DFT results

| Crystal | System | Functional | Remark | Result |
|---|---|---|---|---|
| free-standing (111) slab of cubic (Fm-3m) HfO₂ with 5 cation layers | with 1 HF taken up on each face per 44 Å² cell | r2SCAN+rVV10 | not checked against measurements; the film left that phase as it relaxed, and what it became depends on the search | surface excess energy per unit area relative to the parent crystal and gaseous HF at 0 K, averaged over both sides 0.360 J/m2; relative energy (references: bulk monoclinic P21/c and free HF, 0 K) 302.0 meV per cation |
| cubic gallium phosphide | oxygen-cadmium pair (OP–CdGa), charge -1, spin 1/2, about C3v symmetry, nucleus: Cd with 1 O at 2.43 Å and 3 P at 2.52 Å, part of the defect, 3.49 Å from the atom with the most spin | PBEsol on HSE06 geometries | this charge is never the stable one; probably depends on the cell's size | atomic spin population (Voronoi partitioning) 0.049 electrons |
| intergranular diffusion of Mo along the Σ5 (210)[001] symmetrical tilt boundary in fcc Rh | - | DFT-r2SCAN | this method missed its lab check | activation energy Q for diffusion parallel to [001], incl. any defect formation 2.13 eV; activation energy Q for diffusion parallel to [1-20], incl. any defect formation 2.46 eV; minimum activation energy over directions, referenced to bulk diffusion -1.80 eV; difference between grain-boundary and bulk activation energies plus segregation energy (lowest-barrier direction) -1.86 eV |
| a single Co adatom on Ru(0001) with Ti in a quarter of its top layer | - | DFT-PBEsol | not checked against measurements; the added element's arrangement is assumed | ΔE_hop, easy direction 0.677 eV |